Q: What does AM05 give for GaInAl2Te2Se2 in C2?
A: The volume is 26.8 Å³ per atom.

Q: What does DFT-PBE give for a neutral Ag vacancy (next to 7 Ag and 3 Se) in KAg3Se2 in C2/m (36-atom cell)?
A: The mean outward shift of the defect site's first shell of neighbours is -0.081 Å and the largest shift of a host atom is 0.619 Å.